Computed values

Formula  Symmetry  Method  Remark  Enthalpy of formation [eV/atom]
CoPdGe  P4/nmm  r2SCAN  -  -0.2
Pt$_{5}$PdGe$_{2}$Si  Amm2  LAK  doubtful: it includes the strain energy of another functional's geometry  -0.5
HfV$_{5}$CN$_{5}$  P3m1  MACE-MPA-0 (machine-learned potential)  -  -0.9
W$_{2}$MoO$_{9}$  P4/mmm  LDA  doubtful: it includes the strain energy of another functional's geometry  -2.5